First-principles data

- TaHf4Sb4 (space group I4/m): MS1 density of states within about 0.4 eV of the Fermi level 0.734 states/eV per atom
- Al2RuSc3 (space group P4/mmm), neutral Sc-on-Ru antisite, 24-atom host supercell: LDA density of states within about 0.4 eV of the Fermi level 0.633 states/eV per atom
- CaPd2Ga3 (space group P6/mmm), Ta substituting for Ca, 1 in 6: r2SCAN+SOC density of states within about 0.4 eV of the Fermi level 0.377 states/eV per atom
- RhIr4 (space group C2/m), Rh-site Pd, 1 of 6 replaced: HSE03 density of states within about 0.4 eV of the Fermi level 0.831 states/eV per atom
- Pt4MgCa2Ge3 (space group C222), Pt-site Ni (site 2 of 3), 1 of 12 replaced: GGA-PBEsol (remark: doubtful: the cells may differ in a second way, such as a distortion that only some of them made, so their differences needn't come from the stated change) density of states within about 0.4 eV of the Fermi level 0.517 states/eV per atom
- AlMn3B4 (space group Pmmm), B-site C (8-fold site), 1 of 16 replaced: r²SCAN (remark: doubtful: the cells may be in different spin or electronic states, so their differences needn't come from the stated change) density of states within about 0.4 eV of the Fermi level 0.463 states/eV per atom, spin polarisation near the Fermi level -36.37 %, net spin moment of the cell 27.76 μB, largest spin moment on one atom 2.561 μB
- In9Mg2Sr (space group P4/mmm), neutral In-on-Mg antisite, 24-atom host supercell: r²SCAN density of states within about 0.4 eV of the Fermi level 0.413 states/eV per atom
- TiCoSi (space group P4/nmm), neutral Co-on-Ti antisite, 24-atom cell: GGA-PBEsol density of states within about 0.4 eV of the Fermi level 0.781 states/eV per atom, spin polarisation near the Fermi level -1.49 %, net spin moment of the cell 1.263 μB, largest spin moment on one atom 0.995 μB
- InZr2Mg (space group P4/mmm): HSE density of states within about 0.4 eV of the Fermi level 0.666 states/eV per atom
- Mo7V (space group R-3m): vdW-DF2 density of states within about 0.4 eV of the Fermi level 0.605 states/eV per atom
- GaTi5Sb2 (space group I4/mcm): r2SCAN+SOC density of states within about 0.4 eV of the Fermi level 0.809 states/eV per atom
- AlCu2Pt4Ru (space group P4/mmm), neutral Ru-on-Pt antisite, 32-atom host supercell: r²SCAN density of states within about 0.4 eV of the Fermi level 0.832 states/eV per atom
- Zn2Au4LaMg (space group R-3m), Mg-site Mn, 1 of 4 replaced: AM05 density of states within about 0.4 eV of the Fermi level 0.447 states/eV per atom, spin polarisation near the Fermi level -5.65 %, net spin moment of the cell 4.016 μB, largest spin moment on one atom 3.863 μB
- Mo2W3Nb3 (space group Immm): HSE density of states within about 0.4 eV of the Fermi level 0.438 states/eV per atom
- Al3Pd2PtZr3 (space group P31m), Pd-site Cu, 1 of 6 replaced: GGA-PBEsol density of states within about 0.4 eV of the Fermi level 0.673 states/eV per atom
- FeMnSr2O6 (space group P4/mmm), neutral Sr vacancy, 40-atom host supercell: GGA-PBEsol density of states within about 0.4 eV of the Fermi level 0.408 states/eV per atom, spin polarisation near the Fermi level 42.21 %, net spin moment of the cell 25.28 μB, largest spin moment on one atom 2.586 μB